When Rb2Mg3SnAs4 [Cm] is calculated with r2SCAN+rVV10, the energy of formation is -0.69 eV per atom.
We ran DFT (r2SCAN) on Sr3LaAl3TaO12 [Amm2] and found that its energy of formation is -3.27 eV per atom.
When ZrCrFe [C2/m] is calculated with DFT (r2SCAN), the energy of formation is 0.01 eV per atom.
When Sr2PdZn3Sn4 [P-4m2] is calculated with DFT (r2SCAN), the energy of formation is -0.47 eV per atom.
When MnNiAl2 [P4/mmm] is calculated with DFT (r2SCAN), the energy of formation is -0.44 eV per atom.
When Sr2AuIn5 [Cmcm] is calculated with DFT (r2SCAN), the energy of formation is -0.53 eV per atom.
We ran DFT (r2SCAN) on SrPt2AlSn [P21/m] and found that its energy of formation is -0.93 eV per atom.
When TaCo2Ir [P4/mmm] is calculated with DFT (r2SCAN), the energy of formation is -0.31 eV per atom.
When Y2NiIrGa4 [Amm2] is calculated with DFT (r2SCAN), the energy of formation is -0.77 eV per atom.
We ran DFT (r2SCAN) on SrPdAuAs2 [P4/nmm] and found that its energy of formation is -0.72 eV per atom.
When K2SnO2 [P212121] is calculated with DFT (r2SCAN), the energy of formation is -1.56 eV per atom.
When Ca2Pt9Al16 [Immm] is calculated with DFT (r2SCAN), the energy of formation is -1.01 eV per atom.
When Ca5Pu3N8 [R-3m] is calculated with DFT (r2SCAN), the energy of formation is -1.36 eV per atom.
We ran DFT (r2SCAN) on MgTiPdIn [P4mm] and found that its energy of formation is -0.42 eV per atom.
We ran r2SCAN+rVV10 on Sr2GaBiAs [P21/m] and found that its energy of formation is -0.91 eV per atom.
When Ca2ScPt2 [C2/c] is calculated with DFT (r2SCAN), the energy of formation is -0.96 eV per atom.
We ran DFT (r2SCAN) on Rh2NbAl [P4/mmm] and found that its energy of formation is -0.84 eV per atom.
We ran r2SCAN+U+rVV10 on Tl2VCl5 [P4/mmm] and found that its energy of formation is -1.33 eV per atom.
When MgIn5 [C2/m] is calculated with DFT (r2SCAN), the energy of formation is -0.04 eV per atom.
When La2Tc2O9 [P-1] is calculated with DFT (r2SCAN), the energy of formation is -2.47 eV per atom.
When ZnGa6Sn [P4/mmm] is calculated with DFT (r2SCAN), the energy of formation is 0.17 eV per atom.
We ran DFT (r2SCAN) on HfCu2Zn2 [Pmmn] and found that its energy of formation is -0.14 eV per atom.
We ran DFT (r2SCAN) on Ca8Pt2Si [Cm] and found that its energy of formation is -0.51 eV per atom.
When Hf2Se3 [R-3] is calculated with DFT (r2SCAN), the energy of formation is -1.43 eV per atom.